Simulation summary

Calculations on triclinic C₃H₂₀Cl₂N₂O₅Pt [No. 2] with r2SCAN+rVV10 yield a calculated least direct gap of 2.39 eV and a calculated band gap with spin-orbit coupling of 2.39 eV.
With HSE, we obtain for tetragonal Ag₂FeI₄ [No. 121] a calculated least direct gap of 2.92 eV and a calculated band gap with spin-orbit coupling of 2.68 eV.
Calculations on triclinic C₆H₁₂N₅NaO₅ [No. 2] with r2SCAN+rVV10 yield a calculated least direct gap of 3.04 eV.
Calculations on monoclinic O₉P₃Ru [No. 14] with r²SCAN yield a calculated least direct gap of 0.68 eV.